Calculated properties

- RhSn intermetallic (C2/m, no. 12): TPSS theoretical energy band gap 0.00 eV
- Cr2Se3 (P-31c), +3% biaxial strain in the (0001) plane, other dimensions held: PBEsol+DMFT theoretical energy band gap 0.00 eV
- PuMn₂ intermetallic (Fd3̄m, no. 227): optB86b-vdW theoretical energy band gap 0.00 eV
- ordered Cd₀.₄Hg₀.₆S (R3m, no. 160), uniaxial [11̄00] strain of -2.4%: HSE theoretical energy band gap 0.89 eV
- MgCd₂SSe₂ (P3m1, no. 156): BEEF-vdW theoretical energy band gap 0.29 eV
- H₃Se₂ (P1, no. 1): HSE06+D3(BJ) theoretical energy band gap 3.53 eV
- chalcopyrite CdSnP₂ (I4̄2d, no. 122), +2% (100) biaxial strain: B3PW91 theoretical energy band gap 1.33 eV; vs lab value: unstrained CdSnP2 (chalcopyrite, I-42d): band gap = 1.17 eV
- Zr2MnHg (P4/mmm), at 7.5 GPa: HSE theoretical energy band gap 0.00 eV
- Li₂I₃BrF₂ (I4mm, no. 107): WC theoretical energy band gap 0.00 eV
- SnGeSi4N8 (Pm), +1% uniaxial strain along [100]: HSE06@PBE theoretical energy band gap 4.25 eV
- In₂AlSbAs₂ (P3̄m1, no. 164): GGA-PBEsol theoretical energy band gap 0.00 eV
- Cu₂MgCl₄ (copper magnesium chloride) (Ama2, no. 40): BEEF-vdW (remark: doubtful: this method may have relaxed the cell to another structure than the given one) theoretical energy band gap 1.35 eV